Relaxed structures from a DFT study of these cases:
- dicarbonyl(cyclopentadienyl)cobalt adsorbed on a full inhibitor layer of (dimethylamino)trimethylsilane (bound by SiMe3(NMe2) → SiC5H14N* + ½ H2; 2.0 per nm²) on bare Co(0001)
- the reaction CoCp(CO)2 → Co(C5H5)(CO)* + CO* (CoCp(CO)2 = dicarbonyl(cyclopentadienyl)cobalt) at a full inhibitor layer of (dimethylamino)trimethylsilane (bound by SiMe3(NMe2) → SiC5H14N* + ½ H2; 2.0 per nm²) on bare Co(0001)
- the reaction [C5H14NSi]* + CoCp(CO)2 → C5H5* + [C5H14NSi]Co(CO)2* (CoCp(CO)2 = dicarbonyl(cyclopentadienyl)cobalt) at a full inhibitor layer of (dimethylamino)trimethylsilane (bound by SiMe3(NMe2) → SiC5H14N* + ½ H2; 2.0 per nm²) on bare Co(0001)
- the reaction CoCp(CO)2 → Co(CO)2* + C5H5* (CoCp(CO)2 = dicarbonyl(cyclopentadienyl)cobalt) at a full inhibitor layer of (dimethylamino)trimethylsilane (bound by SiMe3(NMe2) → SiC5H14N* + ½ H2; 2.0 per nm²) on bare Co(0001)
- dicarbonyl(cyclopentadienyl)cobalt adsorbed on a full inhibitor layer of (dimethylamino)trimethylsilane (bound by SiMe3(NMe2) → SiC5H14N* + ½ H2; 2.0 per nm²), less one molecule per cell, on bare Co(0001)
- the reaction CoCp(CO)2 → Co(C5H5)(CO)* + CO* (CoCp(CO)2 = dicarbonyl(cyclopentadienyl)cobalt) at a full inhibitor layer of (dimethylamino)trimethylsilane (bound by SiMe3(NMe2) → SiC5H14N* + ½ H2; 2.0 per nm²), less one molecule per cell, on bare Co(0001)
- the reaction CoCp(CO)2 → Co(CO)2* + C5H5* (CoCp(CO)2 = dicarbonyl(cyclopentadienyl)cobalt) at a full inhibitor layer of (dimethylamino)trimethylsilane (bound by SiMe3(NMe2) → SiC5H14N* + ½ H2; 2.0 per nm²), less one molecule per cell, on bare Co(0001)
- the reaction [C5H14NSi]* + CoCp(CO)2 → C5H5* + [C5H14NSi]Co(CO)2* (CoCp(CO)2 = dicarbonyl(cyclopentadienyl)cobalt) at a full inhibitor layer of (dimethylamino)trimethylsilane (bound by SiMe3(NMe2) → SiC5H14N* + ½ H2; 2.0 per nm²), less one molecule per cell, on bare Co(0001)

They can include metastable forms and reference structures, such as a clean host or a free molecule. Learned potentials proposed many of the starting structures, and made any amorphous part.

A slab (C22Co113H47N3O2Si3, net moment 200.4 μB), relaxed in r2SCAN+rVV10 with the first 56 atoms held:
190
Lattice="13.0347 0 0 -6.5174 11.2884 0 0 0 27.5" pbc="T T F"
Co 3.724 0.537 6
Co 10.242 0.537 6
Co -0.466 1.344 6
Co 6.052 1.344 6
Co 1.862 2.15 6
Co 8.38 2.15 6
Co 4.19 2.957 6
Co 10.707 2.957 6
Co 0 3.763 6
Co 6.517 3.763 6
Co 2.328 4.569 6
Co 8.845 4.569 6
Co -1.862 5.375 6
Co 4.655 5.375 6
Co 0.465 6.182 6
Co 6.983 6.182 6
Co -3.724 6.988 6
Co 2.793 6.988 6
Co -1.397 7.794 6
Co 5.121 7.794 6
Co 0.931 8.601 6
Co 7.448 8.601 6
Co -3.259 9.407 6
Co 3.259 9.407 6
Co -0.931 10.213 6
Co 5.586 10.213 6
Co -5.121 11.02 6
Co 1.397 11.02 6
Co 5.121 0.269 8.001
Co 11.638 0.269 8.001
Co 0.931 1.075 8.001
Co 7.448 1.075 8.001
Co 3.259 1.881 8.001
Co 9.776 1.881 8.001
Co -0.931 2.688 8.001
Co 5.586 2.688 8.001
Co 1.397 3.494 8.001
Co 7.914 3.494 8.001
Co 3.724 4.3 8.001
Co 10.242 4.3 8.001
Co -0.465 5.107 8.001
Co 6.052 5.107 8.001
Co 1.862 5.913 8.001
Co 8.38 5.913 8.001
Co -2.328 6.719 8.001
Co 4.19 6.719 8.001
Co 0 7.526 8.001
Co 6.517 7.526 8.001
Co -4.19 8.332 8.001
Co 2.328 8.332 8.001
Co -1.862 9.138 8.001
Co 4.655 9.138 8.001
Co 0.466 9.945 8.001
Co 6.983 9.945 8.001
Co -3.724 10.751 8.001
Co 2.793 10.751 8.001
Co 10.248 0.545 10.013
Co -0.455 1.344 10.017
Co 1.886 2.151 10.04
Co 10.715 2.974 10.04
Co 2.365 4.562 10.033
Co 6.993 6.184 10.039
Co 2.786 7.001 10.036
Co -1.398 7.803 10.032
Co 0.943 8.615 10.033
Co 7.467 8.602 10.031
Co -5.113 11.017 10.036
Co 1.388 11.041 10.037
Co 3.731 0.533 10.099
Co 8.355 2.155 10.058
Co 4.219 2.963 10.12
Co 0.009 3.788 10.074
Co 6.513 3.761 10.133
Co 8.858 4.566 10.057
Co -1.835 5.377 10.082
Co 4.667 5.397 10.078
Co 0.449 6.161 10.064
Co -3.707 6.976 10.051
Co 5.125 7.824 10.069
Co -3.258 9.417 10.05
Co 3.282 9.404 10.101
Co 5.576 10.189 10.079
Co -0.947 10.253 10.083
Co 6.007 1.351 10.174
Co 11.646 0.26 11.933
Co 0.911 1.074 11.922
Co 9.823 1.895 11.914
Co -0.908 2.655 11.938
Co 1.411 3.47 11.936
Co 1.863 5.9 11.897
Co 0.022 7.554 11.92
Co 6.547 7.557 11.945
Co -4.186 8.319 11.935
Co -1.858 9.109 11.942
Co 0.443 9.951 11.941
Co 2.783 10.793 11.912
Co 7.446 1.056 12.022
Co 3.27 1.871 12.025
Co 8.006 3.506 12.049
Co 3.711 4.33 12.025
Co 10.274 4.305 12
Co 8.367 5.907 11.974
Co -2.307 6.709 12
Co 4.198 6.82 11.967
Co 2.316 8.335 12.02
Co 6.979 9.947 11.953
Co -3.752 10.719 12.011
Co 6.078 5.208 12.053
Co -0.413 5.083 12.211
Co 5.074 0.253 12.289
Co 5.652 2.785 12.284
Co 4.662 9.181 12.335
C 7.317 2.431 13.516
C 5.136 4.396 13.51
C 3.381 0.483 13.74
C -1.857 5.446 13.739
C 3.526 8.203 13.786
H 2.403 10.492 13.892
H -3.903 10.973 13.926
H 2.87 1.42 14.041
H 2.417 8.216 13.964
O 7.67 1.415 14.137
H -2.538 4.641 14.052
O 4.089 4.64 14.142
H -2.3 6.385 14.1
H -0.036 7.306 14.098
Co 6.874 4.12 14.193
H 3.894 7.264 14.218
H -2.082 8.336 14.186
H 11.029 2.574 14.256
N -0.51 5.248 14.301
N 4.143 9.383 14.419
H 7.069 8.202 14.529
N 4.568 0.29 14.569
H 10.195 0.141 14.71
H -0.611 1.627 14.707
H 4.978 2.348 14.651
H 1.96 3.387 14.723
H 8.652 6.303 14.72
C 3.179 10.463 14.678
C 0.092 6.486 14.819
H -3.67 8.829 14.761
H 1.164 6.337 14.967
C -1.276 2.42 15.062
C -2.633 8.693 15.063
H 0.423 9.556 15.102
H 7.303 9.841 15.098
C 8.061 5.544 15.21
C 4.851 1.512 15.33
H 9.437 3.782 15.417
H 6.057 6.501 15.353
C 6.919 8.857 15.391
Si -0.311 3.946 15.521
C 8.474 4.236 15.582
C 6.691 5.663 15.57
H 2.628 10.303 15.612
C 1.499 3.577 15.697
Si -1.842 10.226 15.716
H -0.371 6.803 15.762
H -2.603 7.914 15.833
H 5.776 1.394 15.889
H 11.212 2.056 15.936
Si 5.148 9.102 15.879
H 4.029 1.754 16.017
C -0.035 9.916 16.028
C 7.375 3.574 16.194
H 2.065 4.384 16.167
C 6.272 4.449 16.188
H 7.516 8.485 16.228
H 1.623 2.68 16.312
H 4.157 6.8 16.31
H 0.496 10.823 16.323
H 12.151 0.167 16.515
H 7.392 2.554 16.542
H 5.27 4.228 16.522
H 0.111 9.163 16.807
C 4.335 7.725 16.86
H -2.014 4.993 17.017
C 5.153 10.602 16.992
C -1.004 4.592 17.141
H -3.76 11.018 17.084
H 3.366 8.085 17.22
C -2.74 10.686 17.3
H 4.168 10.909 17.344
H -0.383 5.368 17.592
H 4.941 7.478 17.736
H 4.273 0.184 17.871
H -1.069 3.768 17.858
H -2.816 9.803 17.941
H 5.753 10.341 17.87

A slab (C22Co113H47N3O2Si3, net moment 200.4 μB), relaxed in r2SCAN+rVV10 with the first 56 atoms held:
190
Lattice="13.0347 0 0 -6.5174 11.2884 0 0 0 27.5" pbc="T T F"
Co 3.724 0.537 6
Co 10.242 0.537 6
Co -0.466 1.344 6
Co 6.052 1.344 6
Co 1.862 2.15 6
Co 8.38 2.15 6
Co 4.19 2.957 6
Co 10.707 2.957 6
Co 0 3.763 6
Co 6.517 3.763 6
Co 2.328 4.569 6
Co 8.845 4.569 6
Co -1.862 5.375 6
Co 4.655 5.375 6
Co 0.465 6.182 6
Co 6.983 6.182 6
Co -3.724 6.988 6
Co 2.793 6.988 6
Co -1.397 7.794 6
Co 5.121 7.794 6
Co 0.931 8.601 6
Co 7.448 8.601 6
Co -3.259 9.407 6
Co 3.259 9.407 6
Co -0.931 10.213 6
Co 5.586 10.213 6
Co -5.121 11.02 6
Co 1.397 11.02 6
Co 5.121 0.269 8.001
Co 11.638 0.269 8.001
Co 0.931 1.075 8.001
Co 7.448 1.075 8.001
Co 3.259 1.881 8.001
Co 9.776 1.881 8.001
Co -0.931 2.688 8.001
Co 5.586 2.688 8.001
Co 1.397 3.494 8.001
Co 7.914 3.494 8.001
Co 3.724 4.3 8.001
Co 10.242 4.3 8.001
Co -0.465 5.107 8.001
Co 6.052 5.107 8.001
Co 1.862 5.913 8.001
Co 8.38 5.913 8.001
Co -2.328 6.719 8.001
Co 4.19 6.719 8.001
Co 0 7.526 8.001
Co 6.517 7.526 8.001
Co -4.19 8.332 8.001
Co 2.328 8.332 8.001
Co -1.862 9.138 8.001
Co 4.655 9.138 8.001
Co 0.466 9.945 8.001
Co 6.983 9.945 8.001
Co -3.724 10.751 8.001
Co 2.793 10.751 8.001
Co 10.245 0.545 10.014
Co -0.455 1.343 10.016
Co 1.885 2.15 10.041
Co 10.714 2.973 10.04
Co 2.365 4.561 10.035
Co 6.992 6.184 10.038
Co 2.785 7.001 10.035
Co -1.399 7.802 10.032
Co 0.942 8.615 10.033
Co 7.466 8.601 10.031
Co -3.258 9.415 10.05
Co -5.114 11.016 10.035
Co 1.386 11.041 10.036
Co 3.729 0.532 10.097
Co 8.353 2.155 10.058
Co 4.218 2.962 10.119
Co 0.008 3.787 10.075
Co 6.512 3.761 10.133
Co 8.857 4.567 10.057
Co -1.836 5.377 10.082
Co 4.666 5.397 10.077
Co 0.449 6.161 10.064
Co -3.709 6.975 10.051
Co 5.124 7.824 10.069
Co 3.28 9.404 10.101
Co 5.574 10.188 10.08
Co -0.948 10.252 10.083
Co 6.005 1.35 10.175
Co 11.645 0.26 11.933
Co 0.912 1.073 11.922
Co 9.822 1.896 11.914
Co -0.908 2.655 11.938
Co 1.41 3.469 11.937
Co 1.863 5.901 11.897
Co 0.022 7.553 11.92
Co 6.545 7.557 11.945
Co -4.186 8.319 11.935
Co -1.857 9.107 11.94
Co 0.441 9.95 11.941
Co 2.783 10.794 11.912
Co 7.443 1.056 12.021
Co 3.273 1.871 12.024
Co 8.005 3.507 12.048
Co 3.71 4.33 12.025
Co 10.272 4.305 12
Co 8.365 5.908 11.974
Co -2.307 6.709 11.999
Co 4.197 6.819 11.967
Co 2.316 8.335 12.02
Co 6.979 9.948 11.953
Co -3.752 10.718 12.011
Co 6.075 5.208 12.052
Co -0.415 5.081 12.21
Co 5.073 0.253 12.29
Co 5.652 2.787 12.288
Co 4.66 9.183 12.332
C 7.317 2.43 13.516
C 5.135 4.388 13.51
C 3.387 0.479 13.74
C -1.861 5.449 13.736
C 3.529 8.202 13.787
H 2.4 10.488 13.898
H -3.901 10.972 13.924
H 2.878 1.419 14.037
H -2.545 4.645 14.048
H 2.422 8.213 13.966
O 7.67 1.413 14.136
O 4.087 4.634 14.14
H -2.303 6.387 14.101
H -0.037 7.303 14.097
Co 6.872 4.118 14.195
H 3.901 7.264 14.218
H -2.075 8.338 14.179
H 10.974 2.588 14.296
N -0.514 5.245 14.298
N 4.145 9.385 14.417
H 7.065 8.175 14.521
N 4.571 0.284 14.572
H 10.192 0.141 14.709
H -0.646 1.639 14.671
H 4.984 2.342 14.651
H 1.945 3.382 14.71
H 8.636 6.315 14.734
C 3.179 10.462 14.68
C 0.094 6.48 14.815
H -3.666 8.813 14.764
H 1.167 6.328 14.954
C -1.298 2.423 15.066
C -2.626 8.685 15.06
H 0.426 9.556 15.117
H 7.313 9.819 15.067
C 8.048 5.551 15.22
C 4.854 1.507 15.332
H 9.439 3.803 15.428
H 6.034 6.49 15.358
C 6.924 8.842 15.375
Si -0.321 3.943 15.518
C 8.471 4.246 15.588
C 6.676 5.658 15.574
H 2.634 10.3 15.618
C 1.487 3.561 15.688
Si -1.844 10.221 15.72
H -0.361 6.796 15.761
H -2.583 7.901 15.825
H 5.779 1.388 15.891
Si 5.158 9.107 15.872
H 4.033 1.75 16.018
H 11.229 2.042 15.956
C -0.038 9.913 16.041
C 7.375 3.572 16.193
H 2.058 4.357 16.169
C 6.264 4.438 16.187
H 7.522 8.476 16.214
H 1.606 2.653 16.289
H 4.14 6.824 16.329
H 0.492 10.819 16.343
H 12.213 0.164 16.489
H 7.399 2.551 16.539
H 5.263 4.209 16.518
H 0.104 9.157 16.818
C 4.34 7.748 16.872
H -2.009 5.013 17.017
C 5.19 10.617 16.971
C -1.003 4.601 17.139
H -3.767 11.021 17.075
H 3.382 8.125 17.245
C -2.751 10.68 17.298
H 4.209 10.952 17.311
H -0.372 5.372 17.584
H 4.955 7.496 17.74
H 4.262 0.172 17.876
H -1.075 3.782 17.86
H -2.84 9.796 17.936
H 5.775 10.35 17.857

A slab (C22Co113H47N3O2Si3, net moment 200.8 μB), relaxed in r2SCAN+rVV10 with the first 56 atoms held:
190
Lattice="13.0347 0 0 -6.5174 11.2884 0 0 0 27.5" pbc="T T F"
Co 3.724 0.537 6
Co 10.242 0.537 6
Co -0.466 1.344 6
Co 6.052 1.344 6
Co 1.862 2.15 6
Co 8.38 2.15 6
Co 4.19 2.957 6
Co 10.707 2.957 6
Co 0 3.763 6
Co 6.517 3.763 6
Co 2.328 4.569 6
Co 8.845 4.569 6
Co -1.862 5.375 6
Co 4.655 5.375 6
Co 0.465 6.182 6
Co 6.983 6.182 6
Co -3.724 6.988 6
Co 2.793 6.988 6
Co -1.397 7.794 6
Co 5.121 7.794 6
Co 0.931 8.601 6
Co 7.448 8.601 6
Co -3.259 9.407 6
Co 3.259 9.407 6
Co -0.931 10.213 6
Co 5.586 10.213 6
Co -5.121 11.02 6
Co 1.397 11.02 6
Co 5.121 0.269 8.001
Co 11.638 0.269 8.001
Co 0.931 1.075 8.001
Co 7.448 1.075 8.001
Co 3.259 1.881 8.001
Co 9.776 1.881 8.001
Co -0.931 2.688 8.001
Co 5.586 2.688 8.001
Co 1.397 3.494 8.001
Co 7.914 3.494 8.001
Co 3.724 4.3 8.001
Co 10.242 4.3 8.001
Co -0.465 5.107 8.001
Co 6.052 5.107 8.001
Co 1.862 5.913 8.001
Co 8.38 5.913 8.001
Co -2.328 6.719 8.001
Co 4.19 6.719 8.001
Co 0 7.526 8.001
Co 6.517 7.526 8.001
Co -4.19 8.332 8.001
Co 2.328 8.332 8.001
Co -1.862 9.138 8.001
Co 4.655 9.138 8.001
Co 0.466 9.945 8.001
Co 6.983 9.945 8.001
Co -3.724 10.751 8.001
Co 2.793 10.751 8.001
Co 10.245 0.544 10.028
Co -0.456 1.352 10.025
Co 6.02 1.379 10.022
Co 1.875 2.157 10.028
Co 8.391 2.164 10.027
Co 2.355 4.575 10.022
Co 6.987 6.162 10.041
Co -1.392 7.806 10.047
Co 5.128 7.8 10.037
Co 5.614 10.216 10.043
Co 1.41 11.002 10.015
Co 3.714 0.517 10.124
Co 4.212 2.961 10.089
Co 10.708 2.972 10.066
Co -0.013 3.798 10.083
Co 6.51 3.764 10.118
Co 8.866 4.58 10.053
Co -1.847 5.386 10.102
Co 4.668 5.377 10.077
Co 0.448 6.161 10.067
Co -3.702 7.013 10.062
Co 2.791 7.024 10.068
Co 0.967 8.601 10.06
Co 7.472 8.604 10.052
Co -3.248 9.437 10.094
Co 3.26 9.402 10.097
Co -0.901 10.225 10.053
Co -5.086 11.011 10.105
Co 11.626 0.269 11.934
Co 0.919 1.108 11.932
Co 7.43 1.06 11.86
Co 1.372 3.497 11.919
Co 1.848 5.938 11.918
Co 8.377 5.936 11.934
Co 6.535 7.523 11.909
Co 0.055 7.574 11.934
Co 5.136 0.26 12.012
Co 3.262 1.884 11.992
Co 9.765 1.91 12.003
Co -0.937 2.652 11.956
Co 7.954 3.504 12.008
Co 3.662 4.323 11.994
Co 10.248 4.31 12.029
Co -2.3 6.733 12.028
Co 4.201 6.753 11.978
Co -4.158 8.355 12.014
Co -1.815 9.131 11.956
Co 4.677 9.146 11.963
Co 6.987 9.938 12.018
Co 2.815 10.777 11.975
Co 6.077 5.141 12.096
Co 0.463 9.955 12.06
Co 5.605 2.712 12.171
Co 2.386 8.375 12.242
Co -0.446 5.078 12.27
Co -3.706 10.759 12.31
C 7.079 0.037 13.359
C -4.78 9.633 13.739
C -1.949 5.452 13.775
Co 8.134 1.946 13.923
C 4.64 5.505 13.899
H 7.151 9.629 13.94
H 0.709 0.695 14.027
C 4.019 3.269 13.977
C 3.495 4.615 13.95
H 3.794 10.846 14.008
H -2.675 4.685 14.1
C 5.839 4.734 14.122
H -2.377 6.422 14.1
H 4.57 6.568 14.127
H -4.416 8.649 14.097
C 5.453 3.337 14.168
H -0.098 7.263 14.174
H 3.43 2.396 14.25
H 2.506 4.907 14.28
C 2.645 8.451 14.337
H -0.799 1.981 14.397
N -0.629 5.22 14.398
H 1.679 8.942 14.517
H -1.239 9.374 14.478
N -4.16 10.745 14.469
O 7.124 0.207 14.581
H 6.731 5.123 14.591
H 2.57 7.393 14.578
H 5.992 2.601 14.753
C 1.348 0.43 14.883
C -0.008 6.452 14.907
H 6.372 7.397 14.92
H 10.649 2.413 14.997
C 8.437 3.134 15.146
H 1.049 6.276 15.09
N 3.693 9.046 15.091
C 3.738 10.487 15.06
H -2.3 8.161 15.221
H 1.812 1.338 15.261
C -1.328 2.4 15.258
H 4.943 1.059 15.422
C -1.815 9.127 15.375
H 2.851 10.952 15.512
H 1.78 3.419 15.614
H 4.631 10.865 15.556
H 0.68 0.019 15.656
Si -0.639 4.04 15.759
H -0.476 6.791 15.838
Si -3.037 10.429 15.833
O 8.557 4.02 15.887
C 6.283 7.779 15.94
H 6.915 8.665 16.005
H 11.834 1.716 16.104
H -1.106 9.015 16.202
C 4.344 0.723 16.265
H 3.543 5.936 16.257
C 1.102 3.791 16.382
Si 4.532 8.244 16.408
H 3.684 1.533 16.583
H 6.695 7.028 16.622
H 1.54 4.694 16.81
H -2.514 5.342 16.77
C 3.554 6.756 16.974
H 5.04 0.521 17.084
C -1.644 4.8 17.145
H 1.063 3.041 17.178
H 2.521 7.038 17.197
H -4.352 8.806 17.215
C -3.982 9.825 17.336
H -4.823 10.463 17.617
H 5.3 10.281 17.652
H -2.022 4.015 17.804
H -1.045 5.482 17.752
H 4 6.372 17.896
C 4.649 9.428 17.857
H 3.67 9.817 18.147
H -3.288 9.819 18.182
H 5.07 8.902 18.719

A slab (C22Co113H47N3O2Si3, net moment 201.3 μB), relaxed in r2SCAN+rVV10 with the first 56 atoms held:
190
Lattice="13.0347 0 0 -6.5174 11.2884 0 0 0 27.5" pbc="T T F"
Co 3.724 0.537 6
Co 10.242 0.537 6
Co -0.466 1.344 6
Co 6.052 1.344 6
Co 1.862 2.15 6
Co 8.38 2.15 6
Co 4.19 2.957 6
Co 10.707 2.957 6
Co 0 3.763 6
Co 6.517 3.763 6
Co 2.328 4.569 6
Co 8.845 4.569 6
Co -1.862 5.375 6
Co 4.655 5.375 6
Co 0.465 6.182 6
Co 6.983 6.182 6
Co -3.724 6.988 6
Co 2.793 6.988 6
Co -1.397 7.794 6
Co 5.121 7.794 6
Co 0.931 8.601 6
Co 7.448 8.601 6
Co -3.259 9.407 6
Co 3.259 9.407 6
Co -0.931 10.213 6
Co 5.586 10.213 6
Co -5.121 11.02 6
Co 1.397 11.02 6
Co 5.121 0.269 8.001
Co 11.638 0.269 8.001
Co 0.931 1.075 8.001
Co 7.448 1.075 8.001
Co 3.259 1.881 8.001
Co 9.776 1.881 8.001
Co -0.931 2.688 8.001
Co 5.586 2.688 8.001
Co 1.397 3.494 8.001
Co 7.914 3.494 8.001
Co 3.724 4.3 8.001
Co 10.242 4.3 8.001
Co -0.465 5.107 8.001
Co 6.052 5.107 8.001
Co 1.862 5.913 8.001
Co 8.38 5.913 8.001
Co -2.328 6.719 8.001
Co 4.19 6.719 8.001
Co 0 7.526 8.001
Co 6.517 7.526 8.001
Co -4.19 8.332 8.001
Co 2.328 8.332 8.001
Co -1.862 9.138 8.001
Co 4.655 9.138 8.001
Co 0.466 9.945 8.001
Co 6.983 9.945 8.001
Co -3.724 10.751 8.001
Co 2.793 10.751 8.001
Co 10.233 0.561 10.019
Co -0.466 1.347 10.017
Co 1.865 2.148 10.038
Co 10.706 2.977 10.033
Co 2.358 4.567 10.04
Co 2.8 6.999 10.042
Co -1.4 7.803 10.032
Co 0.952 8.613 10.026
Co 7.46 8.586 10.046
Co -5.114 11.013 10.038
Co 1.409 11.035 10.016
Co 3.734 0.54 10.095
Co 6.021 1.33 10.073
Co 8.361 2.181 10.087
Co 4.181 2.969 10.069
Co 0.003 3.792 10.071
Co 6.532 3.769 10.074
Co 8.841 4.571 10.11
Co -1.841 5.378 10.085
Co 4.678 5.39 10.088
Co 0.451 6.166 10.064
Co 6.998 6.172 10.077
Co -3.712 6.97 10.065
Co 5.133 7.825 10.085
Co -3.261 9.417 10.053
Co 3.289 9.412 10.106
Co -0.942 10.247 10.08
Co 5.577 10.193 10.076
Co 11.626 0.271 11.923
Co 0.891 1.067 11.921
Co -0.934 2.66 11.934
Co 5.604 2.7 11.935
Co 1.403 3.479 11.938
Co 1.871 5.901 11.905
Co 0.036 7.571 11.911
Co -4.167 8.315 11.945
Co -1.853 9.115 11.943
Co 0.459 9.97 11.933
Co 2.773 10.803 11.92
Co 7.425 1.073 12.005
Co 3.226 1.879 12.005
Co 9.785 1.922 12.001
Co 3.721 4.32 12.02
Co 10.273 4.311 12.004
Co -2.292 6.717 12.006
Co 4.212 6.787 11.978
Co 6.571 7.515 11.987
Co 2.333 8.342 12.011
Co 6.986 9.931 11.953
Co -3.746 10.738 12.013
Co 6.064 5.115 12.11
Co 8.376 5.894 12.099
Co -0.402 5.092 12.204
Co 5.118 0.253 12.255
Co 7.943 3.483 12.264
Co 4.668 9.175 12.285
C 8.485 1.867 13.407
C 3.433 0.603 13.711
C 5.336 5.036 13.778
C -1.738 5.506 13.756
C 3.555 8.217 13.775
H 2.499 10.526 13.866
H 2.947 1.541 14.05
H 2.451 8.274 13.961
H -3.779 11.075 14.009
H 5.071 2.515 14.101
H -2.427 4.738 14.118
H -2.146 6.482 14.066
H 0.092 7.364 14.068
H 11.304 2.582 14.157
Co 7.145 5.036 14.219
H 3.9 7.278 14.214
N 4.747 0.449 14.345
N -0.387 5.305 14.289
H -1.857 8.495 14.297
O 4.277 4.953 14.363
N 4.219 9.382 14.365
H 10.352 0.153 14.621
O 8.523 1.637 14.585
H 7.331 8.498 14.565
C 3.303 10.495 14.625
H 2.113 3.531 14.67
C 5.257 1.733 14.844
C 0.245 6.538 14.78
H -5.874 10.235 14.804
H -0.429 1.64 14.853
H 1.322 6.383 14.881
H -3.456 8.961 14.871
H 6.327 1.655 14.996
C -1.108 2.472 15.058
H 0.604 9.803 15.137
C -2.405 8.909 15.151
H 9.525 3.749 15.251
H -3.665 6.493 15.278
C 7.036 9.259 15.292
Si -0.16 4.006 15.515
C 8.696 4.363 15.553
C 8.611 5.789 15.571
H 2.776 10.379 15.577
C 1.663 3.676 15.657
H -0.176 6.856 15.742
Si -1.659 10.524 15.653
H 4.749 2.053 15.764
Si 5.259 9.171 15.819
H 11.249 2.187 15.868
H -2.308 8.211 15.99
C 0.139 10.251 16.02
C 7.482 3.846 16.054
H 2.215 4.481 16.146
C 7.337 6.129 16.079
H 4.627 6.743 16.123
H 1.82 2.762 16.239
H 7.262 2.804 16.183
H 6.97 7.123 16.225
H -5.323 9.221 16.152
H 0.682 11.168 16.252
C 6.635 4.931 16.359
H 11.875 0.254 16.615
H 5.619 4.856 16.714
C 4.599 7.663 16.703
H 2.917 0.231 16.833
H 3.551 7.874 16.945
H 0.257 9.558 16.858
H -1.871 5 17.028
C 5.056 10.582 17.03
C -0.841 4.646 17.139
C -2.604 11.179 17.132
H 4.047 10.684 17.432
H 4.414 0.718 17.637
H -0.244 5.451 17.571
H 5.124 7.491 17.646
H -0.86 3.828 17.864
H -2.74 10.378 17.864
H 5.724 10.366 17.87
